compound & system & method & shortest bond from adsorbate N to surface Cu [Å] \\
\hline
EtNH2 adsorbed on bare Cu(111) & molecular adsorption, coverage 1.14 nm⁻² & vdW-DF2 & 2.23 \\